- tetragonal ordered SrSe0.5S0.5 (P4/nmm): r²SCAN+rVV10 Bader partial charge averaged over Sr sites 1.51 e, Bader partial charge averaged over Se sites -1.49 e, Bader partial charge averaged over S sites -1.53 e
- alpha-Zr (P63/mmc): r2SCAN ρλ along the worst axis 16.1 ×10⁻¹⁶ Ω m²